crystal; theory; remark; formation energy for charge state q = 0, with μ_W from body-centered cubic W [eV]; formation energy in charge state 0 with the chemical potentials at the W-rich limit [eV]; formation energy in charge state 0 with the chemical potentials at the Se-rich limit [eV]
W interstitial defect inside an unsupported 2H-WSe2 monolayer with 2% in-plane biaxial tensile strain; rev-vdW-DF2; "the same atoms are lower as another defect; not checked against measurements"; 4.37; 4.37; 5.82